the gas-phase reaction Rh2Cl2(PF3)4 → 2 RhCl(PF3)2
functional: r2SCAN+rVV10//PBE0-D3(BJ)
remark: not checked against measurements
enthalpy change of dissociation at 298 K: 223.8 kJ/mol

the gas-phase reaction [Ti(NHMe)4]2 → 2 Ti(NHMe)4
functional: ωB97M(2)//PBE0-D3(BJ)
remark: not checked against measurements
Δ_dissH(298 K): 130.6 kJ/mol

gas-phase reaction [Bi(OMe)3]2 → 2 Bi(OMe)3
functional: ωB97M(2)//PBE0-D3(BJ)
remark: not checked against measurements
Δ_dissH(298 K): 83.7 kJ/mol

the gas-phase reaction [Ca(NH2)2]2 → 2 Ca(NH2)2
functional: ωB97M(2)//PBE0-D3(BJ)
remark: not checked against measurements
Δ_dissH(298 K): 304.4 kJ/mol

gas-phase reaction [Sc(OiPr)3]2 → 2 Sc(OiPr)3
functional: PBE0-D3(BJ)
remark: not checked against measurements
Δ_dissH(298 K): 280.3 kJ/mol
ΔrS(298 K, 1 bar): 261 J/(mol K)

gas-phase reaction Mo2O4I4 → 2 MoO2I2
functional: optB88-vdW//PBE0-D3(BJ)
remark: not checked against measurements
enthalpy change of dissociation at 298 K: 25.6 kJ/mol

gas-phase reaction [GaEt]2 → 2 GaEt
functional: r2SCAN-D4//PBE0-D3(BJ)
Δ_dissH(298 K): 68.1 kJ/mol

gas-phase reaction [AlMe2(NEt2)]2 → 2 AlMe2(NEt2)
functional: CCSD(T)//PBE0-D3(BJ)
remark: not checked against measurements
Δ_dissH(298 K): 231.3 kJ/mol

gas-phase reaction [AlMe2(NMe2)]2 → 2 AlMe2(NMe2)
functional: CCSD(T)//PBE0-D3(BJ)
remark: not checked against measurements
Δ_dissH(298 K): 231.5 kJ/mol

the gas-phase reaction [ZnCl(OH)]2 → 2 ZnCl(OH)
functional: CCSD(T)//PBE0-D3(BJ)
remark: not checked against measurements
Δ_dissH(298 K): 188.1 kJ/mol

the gas-phase reaction [In(iBu)3]2 → 2 In(iBu)3
functional: r2SCAN-D4//PBE0-D3(BJ)
remark: the dimer is a loose pair
Δ_dissH(298 K): 47.6 kJ/mol

gas-phase reaction [BCl2I]2 → 2 BCl2I
functional: ωB97M-V//PBE0-D3(BJ)
remark: not checked against measurements; the dimer is a loose pair
Δ_dissH(298 K): 12.3 kJ/mol
G(products) − G(reactants) at 298 K and 1 bar: -33 kJ/mol
G(products) − G(reactants) at 500 K and 1 bar: -70 kJ/mol
G(products) − G(reactants) at 700 K and 1 bar: -107 kJ/mol

gas-phase reaction [Li(OiPr)]2 → 2 Li(OiPr)
functional: PBE0-D3(BJ)
remark: not checked against measurements
Δ_dissH(298 K): 242.9 kJ/mol
ΔrS(298 K, 1 bar): 173 J/(mol K)

gas-phase reaction [BBr3]2 → 2 BBr3
functional: PBE0-D3(BJ)
remark: not checked against measurements; the dimer is a loose pair
Δ_dissH(298 K): 10.9 kJ/mol
ΔrS(298 K, 1 bar): 138 J/(mol K)

the gas-phase reaction [V(CF3)4]2 → 2 V(CF3)4
functional: ωB97M-V//PBE0-D3(BJ)
remark: not checked against measurements; a ground state's spin is unsure
Δ_dissH(298 K): 25.0 kJ/mol
G(products) − G(reactants) at 298 K and 1 bar: -40 kJ/mol
G(products) − G(reactants) at 500 K and 1 bar: -83 kJ/mol
G(products) − G(reactants) at 700 K and 1 bar: -123 kJ/mol

gas-phase reaction Co2Cl4 → 2 CoCl2
functional: r2SCAN+rVV10//PBE0-D3(BJ)
remark: not checked against measurements; a ground state's spin is unsure
enthalpy change of dissociation at 298 K: 130.1 kJ/mol

gas-phase reaction [MoMe5]2 → 2 MoMe5
functional: PBE0-D3(BJ)
remark: not checked against measurements; a ground state's spin is unsure; the dimer is a loose pair
Δ_dissH(298 K): 15.7 kJ/mol
ΔrS(298 K, 1 bar): 160 J/(mol K)

gas-phase reaction [Pb(OEt)2]2 → 2 Pb(OEt)2
functional: r2SCAN-D4//PBE0-D3(BJ)
remark: not checked against measurements
Δ_dissH(298 K): 170.0 kJ/mol

the gas-phase reaction [BaEt2]2 → 2 BaEt2
functional: r2SCAN-D4//PBE0-D3(BJ)
remark: not checked against measurements
Δ_dissH(298 K): 196.9 kJ/mol

gas-phase reaction [AlCl2Br]2 → 2 AlCl2Br
functional: r2SCAN-D4//PBE0-D3(BJ)
Δ_dissH(298 K): 126.4 kJ/mol

the gas-phase reaction [V(SH)4]2 → 2 V(SH)4
functional: ωB97M-V//PBE0-D3(BJ)
remark: not checked against measurements; a ground state's spin is unsure
Δ_dissH(298 K): 77.8 kJ/mol
G(products) − G(reactants) at 298 K and 1 bar: 14 kJ/mol
G(products) − G(reactants) at 500 K and 1 bar: -29 kJ/mol
G(products) − G(reactants) at 700 K and 1 bar: -72 kJ/mol

gas-phase reaction [MoEt5]2 → 2 MoEt5
functional: ωB97M-V//PBE0-D3(BJ)
remark: not checked against measurements; a ground state's spin is unsure; the dimer is a loose pair
Δ_dissH(298 K): 25.2 kJ/mol
G(products) − G(reactants) at 298 K and 1 bar: -32 kJ/mol
G(products) − G(reactants) at 500 K and 1 bar: -75 kJ/mol
G(products) − G(reactants) at 700 K and 1 bar: -117 kJ/mol

the gas-phase reaction [BH2I]2 → 2 BH2I
functional: ωB97M(2)//PBE0-D3(BJ)
remark: not checked against measurements
Δ_dissH(298 K): 105.8 kJ/mol

gas-phase reaction [Ca(OiPr)2]2 → 2 Ca(OiPr)2
functional: r2SCAN-D4//PBE0-D3(BJ)
remark: not checked against measurements
Δ_dissH(298 K): 254.5 kJ/mol